GGA-PBEsol run on phi-AgIn2 (I4/mcm), (101) surface, 11.2 Å film (remark: doubtful: it includes the strain energy of another functional's geometry) finished: surface energy = 0.62 J/m2
PBE0@PBE run on HfSSe (P3m1), neutral Hf vacancy, under +1.5% of biaxial strain in the (0001) plane, 27-atom cell finished: calculated widest gap in the density of states around EF = 2.605 eV, calculated E_LUMO − E_HOMO = 2.605 eV